At the SOGGA level, the (100) surface of HfTa2N (P4/nmm) (9.8 Å film) shows a work function of 3.65 eV.